| formula | symmetry | system | theory | maximum host-atom displacement Δr_max [angstrom] |
|---|---|---|---|---|
| La2Pt3Pd3 | #115 | neutral nitrogen in an interstitial position, calculated in a cell of 32 atoms | LDA | 0.273 |
| ordered Mg0.5Zn0.5O | #156 | neutral oxygen interstitial, calculated in a cell of 36 atoms | GGA-PBEsol | 0.804 |
| Cs2Se (dicesium selenide) | #62 | neutral selenium interstitial, calculated in a cell of 24 atoms | GGA-PBEsol | 1.041 |
| Ge3Si3N8 | P31c | neutral H interstitial, 28-atom cell | GGA-PBE | 0.094 |